Computed values

| Formula | Space group | System | Theory | Density of states within about 0.2 eV of the Fermi level [states/eV per atom] |
|---|---|---|---|---|
| NbYSi(001) surface | I4/mmm | 15.5 Å thick film | BEEF-vdW | 0.866 |